At the r²SCAN level, Ge substituting for C in Nb2C [P-3m1] (1 in 9) shows a substitution energy of 4.02 eV. According to r²SCAN, a P_S center (site 1 of 3) in LuLa₃BeS₇ [P6₃, #173] (1 out of 14) has a substitution energy of 3.39 eV. According to HSE, a Mg_Sn center in SnPd₅Ge [P4/mmm, #123] (1 out of 4) has a substitution energy of -0.09 eV. At the BEEF-vdW level, a Pb_Al center in Al₂Co [P4/mmm, #123] (1 out of 16) (remark: doubtful: it includes the strain energy of another functional's geometry) shows a substitution energy of 2.22 eV. According to PET-MAD-S 1.6 (machine-learned potential), As substituting for Ge (site 4 of 6) in SnGe3Si [Cm] (1 in 18) has a substitution energy of 0.39 eV. At the MACE-MPA-0 (machine-learned potential) level, a Si_As center in AsP [P2₁/m, #11] (1 out of 16) (remark: doubtful: it includes the strain energy of another functional's geometry) shows a substitution energy of 0.58 eV. At the r²SCAN level, a Lu_Ti center in L12 Ir₃Ti (1 out of 8) shows a substitution energy of 1.11 eV. According to r2SCAN+D3(BJ), a Fe_Ga center (site 1 of 4) in Ga₄In₄SSe₇ [Cm, #8] (1 out of 8) has a substitution energy of 1.61 eV.